* monoclinic HfO2, C interstitial defect (C_i), global-minimum configuration found for each charge state: HSE (remark: an unsure charge correction; not checked against measurements) ∂(ε(+4/+2) − E_VBM)/∂P 7 meV/GPa, rate of change with pressure of E_C − E_T for the (+4/+2) level -7 meV/GPa